With ωB97X-D3(BJ), we obtain for the gas-phase protolysis Si(CH3)3(N(CH3)2) + CH3CH2OH → Si(CH3)2(N(CH3)2)(OCH2CH3) + CH4 a bond length r(Si–C) (reactant 1, reacting bond) of 1.87 angstrom, a Si–C Mayer bond order in the first reactant (reacting bond) of 1.13, a Hirshfeld partial charge on the Si atom of the first reactant of 0.41 e, a length of the reacting H–O bond in the second reactant of 0.96 angstrom and a Mayer bond order (MBO) of the reactive H–O bond in the second reactant of 0.98.

Calculations on the gas-phase proton-transfer reaction SiCl<sub>3</sub>CH<sub>3</sub> + HCl → SiCl<sub>4</sub> + CH<sub>4</sub> with ωB97X-D3(BJ) yield a bond length r(Si–C) (reactant 1, reacting bond) of 1.84 angstrom, a Si–C Mayer bond order in the first reactant (reacting bond) of 1.18, a Hirshfeld partial charge on the Si atom of the first reactant of 0.36 e, a length of the reacting H–Cl bond in the second reactant of 1.28 angstrom and a Mayer bond order (MBO) of the reactive H–Cl bond in the second reactant of 0.99.